With HSE06, we obtain for the (100) surface of K2CdGeSe4 in I-42m (7.9 Å film) an ionization potential of 6.4 eV.
With TASK, we obtain for neutral antisite tellurium on the silver sublattice (6-fold site) in Ag3Pt3Te8 in R-3m (28-atom supercell) a density of states within about 0.4 eV of the Fermi level of 0.406 states/eV per atom.
With r2SCAN, we obtain for In substituting for Al in CaAuAl2 in Cmcm (1 in 16) a lattice constant a of 4.354 Å, a lattice constant b of 10.47 Å, a lattice constant c of 7.120 Å, a mean distance from the doped site to its 12 nearest neighbours of 3.120 Å and a change in volume per atom of 1.020 %.
Calculations on nickel-site platinum in trinickel silicide (Ni3Si) in P63/mmc (1 of 18 replaced) with HSE06 yield a substitution energy of -0.1 eV.
With HSE06, we obtain for niobium-site arsenic in cubic perovskite NbBaO3 in Pm-3m (1 of 7 replaced) a substitution energy of 4.6 eV.
With HISS, we obtain for W2SnS5Te in Cm a theoretical smallest direct gap of 1.288 eV.
Calculations on the (010) facet of NbCrCa2O6 in P21/c (5.5 Å thin film) with r2SCAN+rVV10 (remark: not the ground state) yield a theoretical band gap of 1.5 eV.
With HISS, we obtain for the (0001) facet of hexagonal LaH3O3 (9.5 Å thin film) an ionization potential of 7.0 eV.